amorphous In-Zn oxide (In:Zn = 1:2), O atom (bonded to 1 In and 3 Zn; 3.37 Å from the defect) at an O vacancy holding one H (charge +1; as H on metal; the missing O was bonded to 1 In and 3 Zn; nearest metals Zn at 1.9 Å, Zn at 2.0 Å, In at 2.3 Å, Zn at 2.6 Å and Zn at 3.4 Å)
functional: HSE06 on r2SCAN geometries
remark: such values missed their lab check; a learned potential made the glass
electric quadrupole coupling constant C_Q of the O-17 nucleus: -2.06 MHz

aqueous cleavage of the Si-Ge bond of SiH-Ge at a corner of a ten-atom cage cut from silicon and capped with H, as on a (111) face, with Si elsewhere (a cluster model of SiGe) by water, 3 further explicit waters, in pure water, associative path
functional: LC-ωPBE-D3(BJ)/SMD//B3LYP-D4
remark: this method missed its lab check; no saddle was found, so a constrained structure stands in for it
ΔG of TS2 vs. separated reactants (Si–Ge cleavage, 25 °C): 140.6 kJ mol⁻¹